DFT results

At the r2SCAN+rVV10 level, an isolated slab with 4 metal-atom layers built from bulk antipolar Pbca Hf<sub>0.5</sub>Zr<sub>0.5</sub>O<sub>2</sub> in the (010) orientation (10.0 x 5.2 x 5.1 Å reference cell for hkl, interleaved Hf and Zr planes, uncovered surfaces) (remark: not checked against measurements; the k-mesh can miss a band edge) shows an energy from the valence band maximum to the vacuum level (average of both surfaces) of 8.16 eV, an electron affinity χ (two-surface average) of 4.47 eV and a calculated E<sub>g</sub> (counting any surface states) of 3.69 eV.
At the HSE06 on r2SCAN+rVV10 geometries level, an m-HfO<sub>2</sub> (001) slab in vacuum (P21/c, 6 cation layers) (2x1 slab supercell without adsorbates) (remark: this method missed its lab check; the k-mesh can miss a band edge) shows an ionization energy from the bulk VBM averaged over both surfaces of 8.50 eV.
At the r2SCAN+rVV10 level, a free-standing (101) film of 8 cation layers cut from tetragonal (P42/nmc) ZrO2 (indexed on a 3.6 × 3.6 × 5.2 Å cell, bare) (remark: not checked against measurements; the k-mesh can miss a band edge) shows an energy from the valence band maximum to the vacuum level (average of both surfaces) of 7.14 eV, an electron affinity χ (two-surface average) of 2.94 eV and a calculated E<sub>g</sub> (counting any surface states) of 4.20 eV.